Ca₃PdZn₈ (C2/m, no. 12)
functional: MACE-MPA-0 (machine-learned potential)
lowest optical phonon at the zone centre (negative if imaginary): 67.60 cm⁻¹

Cd₆S₅Te (C2, no. 5)
functional: PET-MAD-S 1.6 (machine-learned potential)
lowest optical phonon at the zone centre (negative if imaginary): 42.14 cm⁻¹

Ca₃RhSn₃ (C2/m, no. 12)
functional: DFT (PBEsol)
lowest optical phonon at the zone centre (negative if imaginary): 48.38 cm⁻¹

V₅Ru₂ (C2/m, no. 12)
functional: DFT (PBEsol)
lowest optical phonon at the zone centre (negative if imaginary): 149.6 cm⁻¹